Within HSE06 hybrid DFT, a neutral P monovacancy (9-fold site) in YRu6P4 [P-6m2] (calculated in a cell of 33 atoms) is found to have a density of states N(E) averaged over approximately EF ± 0.4 eV of 0.462 states/eV per atom.

Pt-site Zn in MoPt4 [C2/m] (1/24 substitution) was studied in DFT (PBEsol), where its density of states N(E) averaged over approximately EF ± 0.4 eV equals 0.779 states/eV per atom.

Within HSE06 hybrid DFT, the Ba2CuP2O8(001) surface [C2/m] (19.8 Å thick layer) (remark: not the ground state) is found to have an IP of 6.67 eV.

Within TM, Fe3CoN4 [P-43m] is found to have a density of states N(E) averaged over approximately EF ± 0.4 eV of 0.565 states/eV per atom and an energy of mixing ΔE_mix (reference states: CoN and FeN, both in space group F-43m) of -19.47 meV atom⁻¹.

Within TASK, a sheet of InTaOBr4 [C2] (4 layers) is found to have a CBM depth below vacuum of 4.82 eV.

Within r²SCAN+rVV10, La2PtAl [R3m] is found to have a cell volume per atom of 24.5 Å³ per atom.

Within rVV10, a two-dimensional crystal of HfTaSe2Te2 [P2/m] (3-layer slab) is found to have a calculated energy gap of 0.00 eV.

Within PET-OMat-S (machine-learned potential), CaLi4AsP [P2/m] is found to have a Voigt–Reuss–Hill shear modulus of 35.29 GPa, a VRH Young's modulus of 82.62 GPa, a highest Gamma-point phonon wavenumber of the calculated cell of 476.4 1/cm, an energy of mixing ΔE_mix (reference states: CaLi4P2 and CaLi4As2, both in space group R-3m) of 2.684 meV atom⁻¹, an isotropic Poisson ratio (VRH) of 0.171 and a longitudinal sound velocity vl (polycrystalline) of 6.113 km/s.

Within r²SCAN+SOC, the ordered Ta0.2Nb0.8Mo(110) surface [P4/mmm] (9.0 Å thick layer) is found to have an electron work function of 4.51 eV.

MgZn2Se2S [Cm] was studied in r2SCAN meta-GGA, where its median energy of optical excitations equals 6.377 eV.

Within PET-OMAD-S+D3(BJ) (machine-learned potential), Cd substituting for Zn (site 1 of 3) in HgZnTe2 [P1] (1 in 6) is found to have an energy of substitution of 0.10 eV.

P-site Si (site 1 of 4) in Ga5AlP4As2 [Pm] (1/8 substitution) was studied in HSE06 hybrid DFT (remark: doubtful: it includes the strain energy of another functional's geometry), where its energy of substitution equals 2.20 eV.

Within HSE06 hybrid DFT, neutral interstitial O in tin monosulfide [P21/m] (calculated in a cell of 32 atoms) is found to have a calculated largest energy gap near the Fermi level of 1.044 eV and a calculated E_gap (HOMO-LUMO) of 1.044 eV. Measurements on undoped SnS (phase not stated) find a band gap of 1.1 eV (indirect, bulk).

Within r2SCAN meta-GGA, the Y2RuCo(110) surface [Fm-3m] (14.1 Å thick layer) (remark: doubtful: the cells may be in different spin or electronic states, so their differences needn't come from the stated change) is found to have a surface energy σ of 1.70 J/m2.

Al-site Fe in B1 aluminum nitride (1/16 substitution) was studied in DFT (PBEsol) (remark: doubtful), where its energy of substitution equals 3.50 eV.

Within r2SCAN meta-GGA, a neutral Nb monovacancy (site 2 of 5) in Nb14MoRh [P4/mmm] (supercell size: 32 atoms, reference: pure elements) is found to have an E_f of 2.44 eV.

Within TASK, Al2S2Se [C2/m] is found to have a reciprocal of the direction-averaged inverse hole effective mass of 0.679 m₀.

Within r2SCAN meta-GGA, a neutral Se monovacancy in AgCd2AlSe4 [I-42m] (supercell size: 32 atoms, reference: pure elements) is found to have an E_f of 2.95 eV.

A neutral Al monovacancy (site 2 of 2) in ordered Ga0.5Al0.5Sb [R3m] (calculated in a cell of 32 atoms) was studied in r2SCAN meta-GGA, where its mean radial shift ⟨Δr⟩ of the defect's first neighbours (negative if inward) equals -0.171 Å and its maximum host-atom displacement equals 0.207 Å.

Within r2SCAN meta-GGA, a neutral Cr-on-Pd antisite in a sheet of CrPd2O6 (27-atom cell) is found to have a vertical height h between the lowest and highest atoms of 1.963 Å, a mean radial shift ⟨Δr⟩ of the defect's first neighbours (negative if inward) of -0.076 Å and a maximum host-atom displacement of 0.115 Å.

Ba2Sr3Ca [Amm2] was studied in DFT (PBEsol), where its bulk elastic modulus equals 11 GPa.

Within AM05, Sn-site Ga in Zr3SnO8 [P-43m] (1/4 substitution) is found to have a total spin moment per cell of 0.905 μB and a maximum site-projected spin moment of 0.060 μB.

Within HSE06 hybrid DFT, a neutral O monovacancy (next to 1 Nb) in Sr2NbO4 [I4/mmm] (supercell size: 35 atoms, reference: pure elements) (remark: doubtful: it includes the strain energy of another functional's geometry) is found to have an E_f of 5.64 eV.

Within r2SCAN meta-GGA, HfTiInN [P-3m1] is found to have a cell volume per atom of 15.6 Å³ per atom.